Calculated properties

With G0W0@ωB97X-D3(BJ)//ωB97X-D3(BJ), we obtain for gaseous c-C3F6O (name: hexafluoropropylene oxide) an ionization energy of occupied level 1, counted from the highest, degenerate levels grouped of 13.1 eV, an ionization energy of occupied level 2, counted from the highest, degenerate levels grouped of 13.9 eV, an ionization energy of occupied level 3, counted from the highest, degenerate levels grouped of 15.1 eV, an ionization energy of occupied level 4, counted from the highest, degenerate levels grouped of 16.3 eV, an ionization energy of occupied level 5, counted from the highest, degenerate levels grouped of 16.8 eV and an ionization energy of occupied level 6, counted from the highest, degenerate levels grouped of 17.3 eV.

Calculations on gaseous SiCl3(OSiMe3) (name: trichloro(trimethylsiloxy)silane) with G0W0@ωB97X-D3(BJ)//ωB97X-D3(BJ) yield an ionization energy of occupied level 1, counted from the highest, degenerate levels grouped of 11.1 eV, an ionization energy of occupied level 2, counted from the highest, degenerate levels grouped of 11.8 eV, an ionization energy of occupied level 3, counted from the highest, degenerate levels grouped of 12.0 eV, an ionization energy of occupied level 4, counted from the highest, degenerate levels grouped of 12.8 eV, an ionization energy of occupied level 5, counted from the highest, degenerate levels grouped of 13.3 eV and an ionization energy of occupied level 6, counted from the highest, degenerate levels grouped of 14.0 eV.

Calculations on gaseous WSCl3 (name: trichlorosulfidotungsten) with G0W0@ωB97X-D3(BJ)//ωB97X-D3(BJ) (remark: not checked against measurements) yield an ionization energy of occupied level 1, counted from the highest, degenerate levels grouped of 8.0 eV, an ionization energy of occupied level 2, counted from the highest, degenerate levels grouped of 10.8 eV, an ionization energy of occupied level 3, counted from the highest, degenerate levels grouped of 11.7 eV, an ionization energy of occupied level 4, counted from the highest, degenerate levels grouped of 12.1 eV, an ionization energy of occupied level 5, counted from the highest, degenerate levels grouped of 12.1 eV and an ionization energy of occupied level 6, counted from the highest, degenerate levels grouped of 12.6 eV.

With G0W0@ωB97X-D3(BJ)//ωB97X-D3(BJ), we obtain for gaseous Co(CO)(NO)(N2) (name: carbonyl(dinitrogen)(nitrosyl)cobalt) (remark: not checked against measurements; spin-contaminated) an ionization energy of occupied level 1, counted from the highest, degenerate levels grouped of 7.8 eV, an ionization energy of occupied level 2, counted from the highest, degenerate levels grouped of 8.0 eV, an ionization energy of occupied level 3, counted from the highest, degenerate levels grouped of 8.2 eV, an ionization energy of occupied level 4, counted from the highest, degenerate levels grouped of 8.4 eV, an ionization energy of occupied level 5, counted from the highest, degenerate levels grouped of 9.0 eV and an ionization energy of occupied level 6, counted from the highest, degenerate levels grouped of 9.3 eV.

With G0W0@ωB97X-D3(BJ)//ωB97X-D3(BJ), we obtain for gaseous Sc(MeCp)2 (name: bis(methylcyclopentadienyl)scandium) (remark: not checked against measurements) an ionization energy of occupied level 1, counted from the highest, degenerate levels grouped of 4.7 eV, an ionization energy of occupied level 2, counted from the highest, degenerate levels grouped of 8.1 eV, an ionization energy of occupied level 3, counted from the highest, degenerate levels grouped of 8.3 eV, an ionization energy of occupied level 4, counted from the highest, degenerate levels grouped of 8.4 eV, an ionization energy of occupied level 5, counted from the highest, degenerate levels grouped of 8.6 eV and an ionization energy of occupied level 6, counted from the highest, degenerate levels grouped of 12.1 eV.

With G0W0@ωB97X-D3(BJ)//ωB97X-D3(BJ), we obtain for gaseous c-C5H10 (name: cyclopentane) an ionization energy of occupied level 1, counted from the highest, degenerate levels grouped of 11.6 eV, an ionization energy of occupied level 2, counted from the highest, degenerate levels grouped of 11.9 eV, an ionization energy of occupied level 3, counted from the highest, degenerate levels grouped of 11.9 eV, an ionization energy of occupied level 4, counted from the highest, degenerate levels grouped of 12.1 eV, an ionization energy of occupied level 5, counted from the highest, degenerate levels grouped of 14.4 eV and an ionization energy of occupied level 6, counted from the highest, degenerate levels grouped of 16.3 eV.

Calculations on gaseous GeH2(CO) (name: carbonyldihydridogermanium) with G0W0@ωB97X-D3(BJ)//ωB97X-D3(BJ) yield an ionization energy of occupied level 1, counted from the highest, degenerate levels grouped of 9.0 eV, an ionization energy of occupied level 2, counted from the highest, degenerate levels grouped of 11.5 eV, an ionization energy of occupied level 3, counted from the highest, degenerate levels grouped of 13.9 eV, an ionization energy of occupied level 4, counted from the highest, degenerate levels grouped of 17.3 eV and an ionization energy of occupied level 5, counted from the highest, degenerate levels grouped of 18.6 eV.

With G0W0@ωB97X-D3(BJ)//ωB97X-D3(BJ), we obtain for gaseous VF3 (name: vanadium trifluoride) (remark: not checked against measurements) an ionization energy of occupied level 1, counted from the highest, degenerate levels grouped of 10.7 eV, an ionization energy of occupied level 2, counted from the highest, degenerate levels grouped of 10.8 eV, an ionization energy of occupied level 3, counted from the highest, degenerate levels grouped of 14.9 eV, an ionization energy of occupied level 4, counted from the highest, degenerate levels grouped of 15.4 eV, an ionization energy of occupied level 5, counted from the highest, degenerate levels grouped of 15.7 eV and an ionization energy of occupied level 6, counted from the highest, degenerate levels grouped of 16.1 eV.

Calculations on gaseous CrCp (name: (cyclopentadienyl)chromium) with G0W0@ωB97X-D3(BJ)//ωB97X-D3(BJ) (remark: not checked against measurements) yield an ionization energy of occupied level 1, counted from the highest, degenerate levels grouped of 6.4 eV, an ionization energy of occupied level 2, counted from the highest, degenerate levels grouped of 7.4 eV, an ionization energy of occupied level 3, counted from the highest, degenerate levels grouped of 7.6 eV, an ionization energy of occupied level 4, counted from the highest, degenerate levels grouped of 8.2 eV, an ionization energy of occupied level 5, counted from the highest, degenerate levels grouped of 9.0 eV and an ionization energy of occupied level 6, counted from the highest, degenerate levels grouped of 12.5 eV.

With G0W0@ωB97X-D3(BJ)//ωB97X-D3(BJ), we obtain for gaseous MoO2MeCl (name: chloro(methyl)dioxomolybdenum) (remark: not checked against measurements) an ionization energy of occupied level 1, counted from the highest, degenerate levels grouped of 11.5 eV, an ionization energy of occupied level 2, counted from the highest, degenerate levels grouped of 11.8 eV, an ionization energy of occupied level 3, counted from the highest, degenerate levels grouped of 12.3 eV, an ionization energy of occupied level 4, counted from the highest, degenerate levels grouped of 12.3 eV, an ionization energy of occupied level 5, counted from the highest, degenerate levels grouped of 12.9 eV and an ionization energy of occupied level 6, counted from the highest, degenerate levels grouped of 13.6 eV.

Calculations on gaseous GeMe3(OiPr) (name: isopropoxytrimethylgermane) with G0W0@ωB97X-D3(BJ)//ωB97X-D3(BJ) yield an ionization energy of occupied level 1, counted from the highest, degenerate levels grouped of 9.5 eV, an ionization energy of occupied level 2, counted from the highest, degenerate levels grouped of 10.4 eV, an ionization energy of occupied level 3, counted from the highest, degenerate levels grouped of 11.0 eV, an ionization energy of occupied level 4, counted from the highest, degenerate levels grouped of 12.7 eV, an ionization energy of occupied level 5, counted from the highest, degenerate levels grouped of 13.0 eV and an ionization energy of occupied level 6, counted from the highest, degenerate levels grouped of 13.7 eV.

With G0W0@ωB97X-D3(BJ)//ωB97X-D3(BJ), we obtain for gaseous SiH3(hmds) (name: (bis(trimethylsilyl)amino)silane) an ionization energy of occupied level 1, counted from the highest, degenerate levels grouped of 9.2 eV, an ionization energy of occupied level 2, counted from the highest, degenerate levels grouped of 10.8 eV, an ionization energy of occupied level 3, counted from the highest, degenerate levels grouped of 11.5 eV, an ionization energy of occupied level 4, counted from the highest, degenerate levels grouped of 11.6 eV, an ionization energy of occupied level 5, counted from the highest, degenerate levels grouped of 12.4 eV and an ionization energy of occupied level 6, counted from the highest, degenerate levels grouped of 12.6 eV.

With G0W0@ωB97X-D3(BJ)//ωB97X-D3(BJ), we obtain for gaseous ZrF4(C2H4) (name: (ethylene)tetrafluorozirconium) (remark: not checked against measurements) an ionization energy of occupied level 1, counted from the highest, degenerate levels grouped of 11.8 eV, an ionization energy of occupied level 2, counted from the highest, degenerate levels grouped of 14.1 eV, an ionization energy of occupied level 3, counted from the highest, degenerate levels grouped of 14.8 eV, an ionization energy of occupied level 4, counted from the highest, degenerate levels grouped of 15.6 eV, an ionization energy of occupied level 5, counted from the highest, degenerate levels grouped of 15.7 eV and an ionization energy of occupied level 6, counted from the highest, degenerate levels grouped of 16.0 eV.

With G0W0@ωB97X-D3(BJ)//ωB97X-D3(BJ), we obtain for gaseous InMe(iBu) (name: isobutyl(methyl)indium) (remark: not checked against measurements) an ionization energy of occupied level 1, counted from the highest, degenerate levels grouped of 6.7 eV, an ionization energy of occupied level 2, counted from the highest, degenerate levels grouped of 8.6 eV, an ionization energy of occupied level 3, counted from the highest, degenerate levels grouped of 9.2 eV, an ionization energy of occupied level 4, counted from the highest, degenerate levels grouped of 11.7 eV, an ionization energy of occupied level 5, counted from the highest, degenerate levels grouped of 11.8 eV and an ionization energy of occupied level 6, counted from the highest, degenerate levels grouped of 12.2 eV.

Calculations on gaseous In(NEtMe)3 (name: tris(ethylmethylamido)indium) with G0W0@ωB97X-D3(BJ)//ωB97X-D3(BJ) yield an ionization energy of occupied level 1, counted from the highest, degenerate levels grouped of 7.5 eV.

With G0W0@ωB97X-D3(BJ)//ωB97X-D3(BJ), we obtain for gaseous WCl5(NEt2) (name: pentachloro(diethylamido)tungsten) (remark: not checked against measurements) an ionization energy of occupied level 1, counted from the highest, degenerate levels grouped of 9.9 eV, an ionization energy of occupied level 2, counted from the highest, degenerate levels grouped of 10.5 eV, an ionization energy of occupied level 3, counted from the highest, degenerate levels grouped of 11.1 eV, an ionization energy of occupied level 4, counted from the highest, degenerate levels grouped of 11.3 eV, an ionization energy of occupied level 5, counted from the highest, degenerate levels grouped of 12.2 eV and an ionization energy of occupied level 6, counted from the highest, degenerate levels grouped of 12.3 eV.

Calculations on gaseous Mo(NtBu)(NH2)2 (name: diamido(tert-butylimido)molybdenum) with G0W0@ωB97X-D3(BJ)//ωB97X-D3(BJ) (remark: not checked against measurements; a ground state's spin is unsure) yield an ionization energy of occupied level 1, counted from the highest, degenerate levels grouped of 6.1 eV, an ionization energy of occupied level 2, counted from the highest, degenerate levels grouped of 9.3 eV, an ionization energy of occupied level 3, counted from the highest, degenerate levels grouped of 9.4 eV, an ionization energy of occupied level 4, counted from the highest, degenerate levels grouped of 10.1 eV, an ionization energy of occupied level 5, counted from the highest, degenerate levels grouped of 10.3 eV and an ionization energy of occupied level 6, counted from the highest, degenerate levels grouped of 12.2 eV.

With G0W0@ωB97X-D3(BJ)//ωB97X-D3(BJ), we obtain for gaseous GaMe2(hmds) (name: (bis(trimethylsilyl)amido)dimethylgallium) an ionization energy of occupied level 1, counted from the highest, degenerate levels grouped of 8.6 eV.

Calculations on gaseous GeCl3I (name: trichloroiodogermane) with G0W0@ωB97X-D3(BJ)//ωB97X-D3(BJ) yield an ionization energy of occupied level 1, counted from the highest, degenerate levels grouped of 10.6 eV, an ionization energy of occupied level 2, counted from the highest, degenerate levels grouped of 11.9 eV, an ionization energy of occupied level 3, counted from the highest, degenerate levels grouped of 12.1 eV, an ionization energy of occupied level 4, counted from the highest, degenerate levels grouped of 12.3 eV, an ionization energy of occupied level 5, counted from the highest, degenerate levels grouped of 12.8 eV and an ionization energy of occupied level 6, counted from the highest, degenerate levels grouped of 14.1 eV.

With G0W0@ωB97X-D3(BJ)//ωB97X-D3(BJ), we obtain for gaseous FeF (name: iron monofluoride) (remark: not checked against measurements; a ground state's spin is unsure) an ionization energy of occupied level 1, counted from the highest, degenerate levels grouped of 8.2 eV, an ionization energy of occupied level 2, counted from the highest, degenerate levels grouped of 10.3 eV, an ionization energy of occupied level 3, counted from the highest, degenerate levels grouped of 13.0 eV, an ionization energy of occupied level 4, counted from the highest, degenerate levels grouped of 13.3 eV, an ionization energy of occupied level 5, counted from the highest, degenerate levels grouped of 13.5 eV and an ionization energy of occupied level 6, counted from the highest, degenerate levels grouped of 14.3 eV.

Calculations on gaseous Si(CH2Ph)F3 (name: (benzyl)trifluorosilane) with G0W0@ωB97X-D3(BJ)//ωB97X-D3(BJ) yield an ionization energy of occupied level 1, counted from the highest, degenerate levels grouped of 9.2 eV, an ionization energy of occupied level 2, counted from the highest, degenerate levels grouped of 9.5 eV, an ionization energy of occupied level 3, counted from the highest, degenerate levels grouped of 12.4 eV, an ionization energy of occupied level 4, counted from the highest, degenerate levels grouped of 12.5 eV, an ionization energy of occupied level 5, counted from the highest, degenerate levels grouped of 13.8 eV and an ionization energy of occupied level 6, counted from the highest, degenerate levels grouped of 14.1 eV.

With G0W0@ωB97X-D3(BJ)//ωB97X-D3(BJ), we obtain for gaseous Y(MeCp)2 (name: bis(methylcyclopentadienyl)yttrium) (remark: not checked against measurements) an ionization energy of occupied level 1, counted from the highest, degenerate levels grouped of 4.8 eV, an ionization energy of occupied level 2, counted from the highest, degenerate levels grouped of 8.3 eV, an ionization energy of occupied level 3, counted from the highest, degenerate levels grouped of 8.5 eV, an ionization energy of occupied level 4, counted from the highest, degenerate levels grouped of 8.8 eV, an ionization energy of occupied level 5, counted from the highest, degenerate levels grouped of 12.3 eV and an ionization energy of occupied level 6, counted from the highest, degenerate levels grouped of 12.4 eV.

Calculations on gaseous CrO2F2 (name: difluorodioxochromium) with G0W0@ωB97X-D3(BJ)//ωB97X-D3(BJ) (remark: not checked against measurements) yield an ionization energy of occupied level 1, counted from the highest, degenerate levels grouped of 13.2 eV, an ionization energy of occupied level 2, counted from the highest, degenerate levels grouped of 14.3 eV, an ionization energy of occupied level 3, counted from the highest, degenerate levels grouped of 14.5 eV, an ionization energy of occupied level 4, counted from the highest, degenerate levels grouped of 14.7 eV, an ionization energy of occupied level 5, counted from the highest, degenerate levels grouped of 15.6 eV and an ionization energy of occupied level 6, counted from the highest, degenerate levels grouped of 16.1 eV.

With G0W0@ωB97X-D3(BJ)//ωB97X-D3(BJ), we obtain for gaseous Nb(O)Me (name: methyloxoniobium) (remark: not checked against measurements) an ionization energy of occupied level 1, counted from the highest, degenerate levels grouped of 7.4 eV, an ionization energy of occupied level 2, counted from the highest, degenerate levels grouped of 7.7 eV, an ionization energy of occupied level 3, counted from the highest, degenerate levels grouped of 9.9 eV, an ionization energy of occupied level 4, counted from the highest, degenerate levels grouped of 12.0 eV, an ionization energy of occupied level 5, counted from the highest, degenerate levels grouped of 12.2 eV and an ionization energy of occupied level 6, counted from the highest, degenerate levels grouped of 13.7 eV.

Calculations on gaseous TiCl2(NEtMe) (name: dichloro(ethylmethylamido)titanium) with G0W0@ωB97X-D3(BJ)//ωB97X-D3(BJ) (remark: not checked against measurements) yield an ionization energy of occupied level 1, counted from the highest, degenerate levels grouped of 8.2 eV, an ionization energy of occupied level 2, counted from the highest, degenerate levels grouped of 9.5 eV, an ionization energy of occupied level 3, counted from the highest, degenerate levels grouped of 11.4 eV, an ionization energy of occupied level 4, counted from the highest, degenerate levels grouped of 11.5 eV, an ionization energy of occupied level 5, counted from the highest, degenerate levels grouped of 11.7 eV and an ionization energy of occupied level 6, counted from the highest, degenerate levels grouped of 12.3 eV.

With G0W0@ωB97X-D3(BJ)//ωB97X-D3(BJ), we obtain for gaseous WO2Br2 (name: dibromodioxotungsten) (remark: not checked against measurements) an ionization energy of occupied level 1, counted from the highest, degenerate levels grouped of 11.5 eV, an ionization energy of occupied level 2, counted from the highest, degenerate levels grouped of 11.6 eV, an ionization energy of occupied level 3, counted from the highest, degenerate levels grouped of 11.7 eV, an ionization energy of occupied level 4, counted from the highest, degenerate levels grouped of 12.2 eV, an ionization energy of occupied level 5, counted from the highest, degenerate levels grouped of 12.2 eV and an ionization energy of occupied level 6, counted from the highest, degenerate levels grouped of 12.7 eV.

With G0W0@ωB97X-D3(BJ)//ωB97X-D3(BJ), we obtain for gaseous IrCp(vtms) (name: (cyclopentadienyl)(vinyltrimethylsilane)iridium) (remark: not checked against measurements) an ionization energy of occupied level 1, counted from the highest, degenerate levels grouped of 6.5 eV, an ionization energy of occupied level 2, counted from the highest, degenerate levels grouped of 7.6 eV, an ionization energy of occupied level 3, counted from the highest, degenerate levels grouped of 8.1 eV, an ionization energy of occupied level 4, counted from the highest, degenerate levels grouped of 8.3 eV, an ionization energy of occupied level 5, counted from the highest, degenerate levels grouped of 9.3 eV and an ionization energy of occupied level 6, counted from the highest, degenerate levels grouped of 10.0 eV.